r²SCAN+D4 predicts that In2BaO4 [R-3m, no. 166] has an energy of formation of -2.10 eV/atom.
MACE-MPA-0 (machine-learned potential) gives ZnMnPbF6 [P312, no. 149] (remark: without LO-TO splitting) a top optical phonon of 399 cm-1.
vdW-DF2 gives Cd3Pb3S2Te4 [P4mm, no. 99] (remark: doubtful: it includes the strain energy of another functional's geometry) an energy of formation of -0.35 eV/atom.
MACE-MPA-0 (machine-learned potential) predicts that Al2Cu4Ru [I4mm, no. 107] (remark: without LO-TO splitting) has a top optical phonon of 278 cm-1.